{"compound": "cubic Ba2InNpO6", "space_group": "Fm-3m, cubic", "method": "DFT (r2SCAN)", "heat of formation [eV/atom]": -2.96}
{"compound": "Cs2ScGaSe4", "space_group": "Fddd", "method": "r²SCAN+rVV10", "heat of formation [eV/atom]": -1.45}
{"compound": "hexagonal Er3NiAl3Ge2", "space_group": "P-62m, hexagonal", "method": "DFT (r2SCAN)", "heat of formation [eV/atom]": -0.82}
{"compound": "tetragonal Ti5RuRh4", "space_group": "P4/mmm, tetragonal", "method": "DFT (r2SCAN)", "heat of formation [eV/atom]": -0.79}